Be₂SeS (Pmn2₁, orthorhombic) | HSE06 hybrid DFT | cell volume per atom: 16 Å³/atom
RbBa₂YTe₄ (Cmmm, orthorhombic) | r²SCAN+rVV10 | cell volume per atom: 40 Å³/atom
Cu₈SnS₆ (Pmn2₁, orthorhombic) | r2SCAN meta-GGA | cell volume per atom: 18 Å³/atom
CaSc₂Se₄ (R3̄m, rhombohedral) | r²SCAN+rVV10 | cell volume per atom: 25 Å³/atom